DFT results

Formula  System  Functional  Remark  Result
NH2NH* on Ir(111) at an EtCp precoverage of 1.9 nm⁻²  1.61 nm² cell  rev-vdW-DF2  -  net Bader charge on the adsorbate -0.18 e; work function change on adsorption -0.34 eV; highest harmonic wavenumber of the adsorbate 3349 cm-1
RhF3* on Al/Rh-terminated RhAl(110) precovered with 3.0 Cl*/nm²  1.01 nm² cell  rev-vdW-DF2  -  net Bader charge on the adsorbate -1.57 e; work function change on adsorption 0.24 eV; highest harmonic wavenumber of the adsorbate 401 cm-1
Hf(NH3)Cp2Cl2 adsorbed on Hf/N-terminated HfN(100)  -  rev-vdW-DF2  some starts fell apart, so it may be short-lived  net Bader charge on the adsorbate -1.28 e; work function change on adsorption (one adsorbate per 1.54 nm²) -0.13 eV; highest harmonic wavenumber of the adsorbate 3462 cm-1
CH2CH2OH* on I-precovered Mo(110), 5.3 I nm⁻²  1.12 nm² cell  rev-vdW-DF2  -  net Bader charge on the adsorbate -0.49 e; work function change on adsorption -0.32 eV; highest harmonic wavenumber of the adsorbate 3560 cm-1
CH2CH on aluminum-terminated D0₂₃-structured ZrAl3(110)  -  rev-vdW-DF2  -  net Bader charge on the adsorbate -1.09 e; work function change on adsorption (one adsorbate per 1.47 nm²) -0.16 eV; highest harmonic wavenumber of the adsorbate 3081 cm-1
H2O2 adsorbed on hydroxylated bixbyite In2O3(111), with 3.4 bridging OH per nm²  coverage 0.56 per nm², intact  r2SCAN+rVV10  -  net Bader charge on the adsorbate -0.06 e; vacuum level shift on adsorption 0.27 eV
Ru(CH3)Cp(CO)2 adsorbed on Ru(0001) precovered with 6.3 CH3 per nm²  1.59 nm² cell  rev-vdW-DF2  the layer rearranges into a higher form than its reference, and a lower one may exist; the search may have missed a lower arrangement of the layer  net Bader charge on the adsorbate -1.01 e; work function change on adsorption 0.00 eV; highest harmonic wavenumber of the adsorbate 3168 cm-1
SiH2I adsorbed on Si-terminated tetragonal WSi2(112) precovered with 6.4 Br per nm²  1.24 nm² cell  rev-vdW-DF2  the surface itself rearranges; the layer rearranges into a higher form than its reference, and a lower one may exist; the layer has a lower arrangement that the search missed  net Bader charge on the adsorbate 0.06 e; work function change on adsorption -0.09 eV; highest harmonic wavenumber of the adsorbate 2178 cm-1
ClF3/β-Si3N4(0001) with 6.0 OH and 6.0 NH per nm²  coverage 0.67 per nm², intact  r2SCAN+rVV10  the surface is metastable, as it has a lower form; at best metastable, as a reacted form is lower in r2SCAN+rVV10  net Bader charge on the adsorbate -0.14 e; vacuum level shift on adsorption -0.10 eV
adsorbed SiH3 on CoSi(100) (mixed Co/Si termination, PF3 precoverage 4.3 nm⁻²)  1.17 nm² cell  rev-vdW-DF2  -  net Bader charge on the adsorbate 0.15 e; work function change on adsorption -0.05 eV; highest harmonic wavenumber of the adsorbate 2235 cm-1
adsorbed CH3CNCH3 on Ni–Si-terminated NiSi(010) (lattice constants ordered b < a < c)  -  rev-vdW-DF2  -  net Bader charge on the adsorbate -0.93 e; work function change on adsorption (one adsorbate per 1.16 nm²) -0.97 eV; highest harmonic wavenumber of the adsorbate 3025 cm-1
CH3 adsorbed on Al/Co-terminated CoAl(110) precovered with 3.3 PF3 per nm²  0.91 nm² cell  rev-vdW-DF2  -  net Bader charge on the adsorbate -0.54 e; work function change on adsorption -0.23 eV; highest harmonic wavenumber of the adsorbate 2912 cm-1